{"formula": "bare Cu(111) versus amorphous SiO2 with 4.1 OH per nm²", "case": "initial uptake of tetrakis(dimethylamido)hafnium after the inhibitor benzotriazole (100 Pa; a full layer wherever it stays), precursor at 10 Pa", "xc": "transition-state theory on rev-vdW-DF2//r2SCAN+rVV10 (no better than guessing on published processes)", "remark": "this method missed its lab check on sticking probabilities; first steps on ideal surfaces, not a film's selectivity; one patch of a glass that a learned potential made; the slab has a lower form; this approach missed its lab check on selectivity; uptake on Cu(111) is rough; uptake on SiO2 may be too low", "lg of the substrate-to-substrate uptake rate ratio, Cu(111) divided by SiO₂, T = 150 °C": -37.3, "lg of the substrate-to-substrate uptake rate ratio, Cu(111) divided by SiO₂, T = 250 °C": -30.3, "lg of the substrate-to-substrate uptake rate ratio, Cu(111) divided by SiO₂, T = 350 °C": -25.5}